r2SCAN+SOC run on GaCoFeMn (Pmmm) finished: m_orb(Mn) for M ∥ c = 0.019 μB, m_orb(Fe) for M ∥ c = 0.059 μB, m_orb(Ga) for M ∥ c = 0.001 μB, Mn orbital moment for magnetization along the a axis = 0.013 μB, Fe orbital moment for magnetization along the a axis = 0.045 μB
r2SCAN+SOC run on Al8Fe4Y (I4/mmm) finished: m_orb(Y) for M ∥ c = -0.012 μB, m_orb(Fe) for M ∥ c = 0.055 μB, Y orbital moment for magnetization along the a axis = -0.008 μB, Fe orbital moment for magnetization along the a axis = 0.049 μB
r2SCAN+SOC run on WVCrO6 (P-31c) finished: orbital moment μ_L of W with magnetisation parallel to [1 −1 0] = -0.018 μB
r2SCAN+SOC run on CrSbS2 (R-3m) finished: m_orb(Cr) for M ∥ c = -0.014 μB, Cr orbital moment for magnetization along the a axis = -0.017 μB
r2SCAN+SOC run on PdFeHf2 (P4/mmm) finished: m_orb(Hf) for M ∥ c = -0.030 μB, Hf orbital moment for magnetization along the a axis = -0.024 μB
r2SCAN+SOC run on Pt6MnLa2B (R-3m) finished: La orbital moment for magnetization along the a axis = -0.004 μB, Mn orbital moment for magnetization along the a axis = 0.037 μB
r2SCAN+SOC run on TiCr2K2S6 (C2/m) finished: orbital moment μ_L of Cr for spins parallel to [0.72 1 −0.77] = -0.016 μB, orbital moment μ_L of Cr for spins parallel to [0.76 0.24 1] = -0.016 μB
r2SCAN+SOC run on AgPd6Cr (P4/mmm) finished: m_orb(Cr) for M ∥ c = 0.016 μB, Cr orbital moment for magnetization along the a axis = 0.024 μB
r2SCAN+SOC run on Ti4FeRh3 (P4/mmm) finished: m_orb(Fe) for M ∥ c = 0.026 μB, orbital moment μ_L of Fe with magnetisation parallel to [110] = 0.026 μB
r2SCAN+SOC run on CoZr4P (P4/mcc) finished: m_orb(Zr) for M ∥ c = -0.004 μB, m_orb(Co) for M ∥ c = 0.031 μB
r2SCAN+SOC run on Rh4MnCr3 (I4/mmm) finished: m_orb(Mn) for M ∥ c = 0.016 μB, Mn orbital moment for magnetization along the a axis = 0.018 μB
r2SCAN+SOC run on RuSrO4 (I4_1/amd) finished: m_orb(Ru) for M ∥ c = -0.058 μB, m_orb(O) for M ∥ c = 0.005 μB, Ru orbital moment for magnetization along the a axis = -0.044 μB, O orbital moment for magnetization along the a axis = 0.005 μB
r2SCAN+SOC run on PtFeV6 (Amm2) finished: orbital moment μ_L of Fe for b-axis magnetisation = 0.045 μB, Pt orbital moment for magnetization along the a axis = 0.010 μB
r2SCAN+SOC run on Pt6Ni3LaCa2 (R-3m) finished: m_orb(La) for M ∥ c = -0.008 μB, m_orb(Pt) for M ∥ c = 0.019 μB, La orbital moment for magnetization along the a axis = 0.001 μB
r2SCAN+SOC run on Ga5FeSc3 (Amm2) finished: orbital moment μ_L of Fe for b-axis magnetisation = 0.065 μB, m_orb(Fe) for M ∥ c = 0.066 μB
r2SCAN+SOC run on IrNi6Mn (P4/mmm) finished: m_orb(Mn) for M ∥ c = 0.012 μB, m_orb(Ir) for M ∥ c = 0.230 μB, Mn orbital moment for magnetization along the a axis = 0.020 μB, Ir orbital moment for magnetization along the a axis = 0.232 μB